Calculated properties

Crystal  Symmetry  Case  Method  Remark  Result
gas-phase ion-pair formation e⁻ + GePhCl3 → GeCl3⁻ + Ph⁺ + e⁻  -  -  ωB97M-V//ωB97X-D3(BJ)  not checked against measurements  thermochemical threshold at 0 K 7.94 eV
the aqueous cleavage of the Si-F bond of Si(SiH3)3-F (a cluster model of silicon after a halogen's etch) by acid hydrolysis with H3O⁺  -  1 further explicit water, etchant at 1 mol/L, direct path with no adduct  LC-ωPBE-D3(BJ)/SMD//B3LYP-D4  this method missed its lab check; rough, as its top isn't a saddle; with so few waters the separated reactants lie too high, so the etchant seems too reactive  largest free energy barrier at 25 °C measured from the reactants or any preceding minimum 103.6 kJ mol⁻¹; lg(k/s⁻¹) per bond from Eyring theory at 25 °C and c(etchant) = 1 mol/L -5.4
loss of one H atom from adsorbed BH3 to the Ru(10-15) surface, leaving BH2* and H*  -  -  harmonic transition-state theory on rev-vdW-DF2  this method missed its lab check on barriers  log10 of the forward rate constant in s⁻¹ at 200 °C 13.0; log10 of the forward rate constant in s⁻¹ at 300 °C 13.0; log10 of the forward rate constant in s⁻¹ at 400 °C 13.1; log10 of the reverse rate constant in s⁻¹ at 300 °C, per site at unit coverages 8.5; log10 of the reactive sticking probability at 300 °C 0.0
non-polar orthorhombic (Pbcn) HfO2 with Zr on 25% of the cation sites, with the dopants filling adjacent cation planes in turn, normal to the polar phase's a axis  -  supercell of Hf24Zr8O64, σ_ij = 0 for all components  r²SCAN+rVV10  -  shortest lattice parameter of the pseudocubic cell 4.923 Å; intermediate axis length of the pseudocubic unit cell 5.207 Å; longest cell edge in the pseudocubic setting 5.709 Å
SiH2N(CH3)2_ads → SiHN(CH3)2_ads + H_ads on silicon-terminated TaSi2(10-12)  -  -  harmonic transition-state theory on RPBE//rev-vdW-DF2  -  log10 of the forward rate constant in s⁻¹ at 200 °C 9.0; log10 of the forward rate constant in s⁻¹ at 300 °C 9.8; log10 of the forward rate constant in s⁻¹ at 400 °C 10.3; log10 of the reverse rate constant in s⁻¹ at 300 °C, per site at unit coverages 10.4
α-phase Al2O3(0001) surface after hydroxylation, with an areal density of bridging OH of 15.3 nm⁻²  -  reaction O-H* + RuCp2 → O-Ru(C5H5)* + CpH (first ligand exchange), in-plane supercell area 1.37 nm²  ωB97M-V//r²SCAN+rVV10  r2SCAN+rVV10 missed its lab check on barriers; a lower path may exist  barrier height referenced to the adsorbed state 3.78 eV; apparent activation energy (TS relative to the separated reactants) 2.90 eV; ΔE‡_rev (adsorbed products) 0.20 eV
gas-phase reaction Si(NHiPr)(NMe2)3 → SiH(NMe2)3 + HN=CMe2  -  -  transition-state theory on ωB97M(2)//PBE0-D3(BJ)  not checked against measurements  log10 of the high-pressure-limit rate constant in s⁻¹ at 200 °C -21.5; log10 of the high-pressure-limit rate constant in s⁻¹ at 300 °C -15.5; log10 of the high-pressure-limit rate constant in s⁻¹ at 400 °C -11.3
gas-phase dissociative ionization e⁻ + RhCp(CO)(OH2) → Rh(CO)(OH2)⁺ + Cp + 2 e⁻  -  -  B2GP-PLYP-D3(BJ)//ωB97X-D3(BJ)  not checked against measurements; a ground state's spin is unsure  thermochemical threshold at 0 K 10.30 eV
an O vacancy in amorphous InGaZnO4  -  -  HSE06 + transition-state theory with r²SCAN prefactors  a learned potential made the glass; not checked against measurements  standard deviation over samples of the activation energy of the defect's diffusivity at charge +2, 100 to 400 °C 0.16 eV
an O vacancy in amorphous In-Ga oxide (In:Ga = 3:1)  -  -  HSE06 (relaxed in HSE06)  a learned potential made the glass; not checked against measurements; the RPA puts such levels lower in energy; some of its traps are shallow in r2SCAN, and may ionise in a larger cell  sample-to-sample standard deviation of the +2/0 charge-state transition level, between the ground-state sites of each charge 0.12 eV
HfRhGe  Pnma, No. 62  relaxed using the r2SCAN functional, b the shortest axis and c the longest  HSE06 + Boltzmann transport with a constant mean free path  not checked against measurements  orbital MR (B ⊥ I, Bλ = 100 T nm, three-axis average) 1.1 %; orbital MR (B ⊥ I, Bλ = 1000 T nm, three-axis average) 29 %; orbital LMR at B × MFP = 100 T nm (mean of three axes) 0.40 %; orbital LMR at B × MFP = 1000 T nm (mean of three axes) 13 %
Sb on W's site in free-standing monolayer 2H-WS2  -  -  HSE06  -  lowest-energy charge state for a mid-gap Fermi level -1 e; highest accessible stable charge state q 1 e; most negative thermodynamically stable charge -1 e